With rigid-ion Morse (force field), we obtain for Sr4SiGeO8 (space group F222) an average volume per atom of 16.2 Å³ per atom.
With MACE-MPA-0+D3(BJ) (machine-learned potential), we obtain for HgGaTeI (space group P3m1) an average volume per atom of 32.5 Å³ per atom.